Computed values

[PBEsol] tetragonal LaIr2Ga2 (space group No. 129): elastic constant C33 = 210.7 GPa, elastic constant C44 = 37.55 GPa, Poisson's ratio (Hill average) = 0.373, longitudinal speed of sound in a polycrystal = 4.130 km/s, transverse speed of sound in a polycrystal = 1.860 km/s, elastic Debye temperature = 235.9 K
[PET-OMAD-S (machine-learned potential)] rhombohedral GaB4AsSb4 (space group No. 160): bulk modulus = 93 GPa
[WC] HfTi2Cu (space group P4/mmm): formation energy = -0.04 eV/atom
[HSE06] NpSn3 (space group P4/mmm), +1% biaxial strain in the (100) plane: net magnetic moment = 0.00 μB/atom